Simulation summary

tetragonal Hf3ZrRh2 (No. 99)
functional: r²SCAN+SOC
density of states within about 0.4 eV of the Fermi level: 0.726 states/eV per atom

chernovite (YAsO4)
functional: PBEsol
formation energy: -2.48 eV per atom

monoclinic Y2ScZr3N6 (No. 12)
functional: HSE06
remark: doubtful: it includes the strain energy of another functional's geometry
formation energy: -1.89 eV per atom

tetragonal YTi2Ga2 (No. 139)
functional: HSE06
magnetic moment: 0.50 μB per atom